When nitrogen substituting for oxygen in amorphous InGaZnO4 with a low density of 5.24 g/cm³ (at an O site originally bonded to Ga at 1.84 Å, Ga at 1.84 Å, Zn at 2.04 Å) is calculated with HSE (remark: a learned potential made the glass; not checked against measurements, and a related check on crystals missed; the RPA puts such levels lower in energy; one site in one model), the (+/-) level's depth below the conduction band minimum is 0.77 eV.